Q: What does ωB97M-V/SMD//B3LYP-D4 give for the reaction of the OH⁻ ion with Si(SiH3)(SnH3)(OH)-H (a cluster model of SiGeSn) in water that breaks the Si-H bond (3 further explicit waters, etchant at 1 mol/L, associative path) (remark: this method missed its lab check)?
A: The in vacuo electronic energy contribution to the free energy of activation at 25 °C is 73.1 kJ/mol, the continuum solvation contribution to ΔG‡ at 25 °C is -15.4 kJ/mol, the zero-point energy contribution to the Gibbs free energy of activation at 25 °C is -10.8 kJ/mol, the thermal enthalpy contribution to the Gibbs free energy of activation at 25 °C is -4.5 kJ/mol and the entropy term (-TΔS) of the free energy barrier at 25 °C is 12.9 kJ/mol.

Q: What does ωB97M-V/SMD//B3LYP-D4 give for the aqueous cleavage of the Si-Si bond of SiH(OH)-SiH2 in the ring SiH(OH)(SiH2)3 (a cluster model of amorphous silicon) by HF2⁻ (3 further explicit waters, etchant at 1 mol/L, associative path) (remark: this method missed its lab check)?
A: The in vacuo electronic energy contribution to the free energy of activation at 25 °C is -91.1 kJ/mol, the continuum solvation contribution to ΔG‡ at 25 °C is 67.4 kJ/mol, the zero-point energy contribution to the Gibbs free energy of activation at 25 °C is 11.4 kJ/mol, the thermal enthalpy contribution to the Gibbs free energy of activation at 25 °C is -1.7 kJ/mol and the entropy term (-TΔS) of the free energy barrier at 25 °C is 57.2 kJ/mol.

Q: What does ωB97M-V/SMD//B3LYP-D4 give for the reaction of HO2⁻ with SiHF-Si in aqueous solution (Si-Si bond oxidation, (100)-like edge of a Si10 cage cluster capped with H) (3 further explicit waters, etchant at 1 mol/L, multistep oxidation) (remark: this method missed its lab check)?
A: The in vacuo electronic energy contribution to the free energy of activation at 25 °C is 21.3 kJ/mol, the continuum solvation contribution to ΔG‡ at 25 °C is 8.3 kJ/mol, the zero-point energy contribution to the Gibbs free energy of activation at 25 °C is -3.3 kJ/mol, the thermal enthalpy contribution to the Gibbs free energy of activation at 25 °C is -2.2 kJ/mol and the entropy term (-TΔS) of the free energy barrier at 25 °C is 4.9 kJ/mol.

Task: estimate the ωB97M-V/SMD//B3LYP-D4 result for HF2⁻-induced splitting of Si(NH2)3-NHBH2 (SiBN model cluster) at its Si–N bond under aqueous conditions (3 further explicit waters, etchant at 1 mol/L, associative path) (remark: this method missed its lab check; probably overstates the barrier, as another protonated group would leave first; a lower path may exist; ωB97M-V's Si-N barriers are far below those from measured etch rates).
Answer: in vacuo electronic energy contribution to the free energy of activation at 25 °C 11.8 kJ/mol, continuum solvation contribution to ΔG‡ at 25 °C 90.5 kJ/mol, zero-point energy contribution to the Gibbs free energy of activation at 25 °C -13.0 kJ/mol, thermal enthalpy contribution to the Gibbs free energy of activation at 25 °C 1.4 kJ/mol and entropy term (-TΔS) of the free energy barrier at 25 °C -1.8 kJ/mol

Q: What does ωB97M-V/SMD//B3LYP-D4 give for the aqueous cleavage of the Si-Si bond of SiH(OH)-SiH2 in the ring SiH(OH)(SiH2)4 (a cluster model of amorphous silicon) by water (3 further explicit waters, in pure water, direct path with no adduct) (remark: this method missed its lab check)?
A: The in vacuo electronic energy contribution to the free energy of activation at 25 °C is 81.0 kJ/mol, the continuum solvation contribution to ΔG‡ at 25 °C is -46.9 kJ/mol, the zero-point energy contribution to the Gibbs free energy of activation at 25 °C is 4.4 kJ/mol, the thermal enthalpy contribution to the Gibbs free energy of activation at 25 °C is -2.1 kJ/mol and the entropy term (-TΔS) of the free energy barrier at 25 °C is 49.1 kJ/mol.

Q: What does ωB97M-V/SMD//B3LYP-D4 give for the aqueous cleavage of the Si-N bond of Si(CH3)(NH2)2-NHSiH3 (a cluster model of SiCN) by HF2⁻ (3 further explicit waters, etchant at 1 mol/L, associative path) (remark: this method missed its lab check; probably overstates the barrier, as another protonated group would leave first; ωB97M-V's Si-N barriers are far below those from measured etch rates)?
A: The in vacuo electronic energy contribution to the free energy of activation at 25 °C is 84.0 kJ/mol, the continuum solvation contribution to ΔG‡ at 25 °C is -5.6 kJ/mol, the zero-point energy contribution to the Gibbs free energy of activation at 25 °C is -3.7 kJ/mol, the thermal enthalpy contribution to the Gibbs free energy of activation at 25 °C is -2.7 kJ/mol and the entropy term (-TΔS) of the free energy barrier at 25 °C is 6.6 kJ/mol.

Task: estimate the ωB97M-V/SMD//B3LYP-D4 result for the aqueous SiHF2-H + HF reaction (Si-H cleavage) (3 further explicit waters, etchant at 1 mol/L, associative path) (remark: this method missed its lab check).
Answer: in vacuo electronic energy contribution to the free energy of activation at 25 °C 13.3 kJ/mol, continuum solvation contribution to ΔG‡ at 25 °C 0.6 kJ/mol, zero-point energy contribution to the Gibbs free energy of activation at 25 °C -1.4 kJ/mol, thermal enthalpy contribution to the Gibbs free energy of activation at 25 °C 2.4 kJ/mol and entropy term (-TΔS) of the free energy barrier at 25 °C 40.8 kJ/mol

Task: estimate the ωB97M-V/SMD//B3LYP-D4 result for the aqueous cleavage of the Si-Si bond of SiH2(OH)-SiH2CH3 (a cluster model of carbon-doped silicon) by OH⁻ (3 further explicit waters, etchant at 1 mol/L, associative path) (remark: this method missed its lab check).
Answer: in vacuo electronic energy contribution to the free energy of activation at 25 °C 16.0 kJ/mol, continuum solvation contribution to ΔG‡ at 25 °C 29.7 kJ/mol, zero-point energy contribution to the Gibbs free energy of activation at 25 °C 3.2 kJ/mol, thermal enthalpy contribution to the Gibbs free energy of activation at 25 °C -3.8 kJ/mol and entropy term (-TΔS) of the free energy barrier at 25 °C 9.8 kJ/mol